compound; space group; system; functional; volume [Å3/atom]
HfZrN2O; I4mm; at 6 GPa; DFT-PBEsol; 17
rhombohedral Al₂Zn₂MgO₆; R3m, rhombohedral; -; DFT-r2SCAN; 10
cubic InAg₂Mg; Fm3̄m, cubic; -; AM05; 19
tetragonal AlCaLa₂; P4mm, tetragonal; -; DFT-PBEsol; 31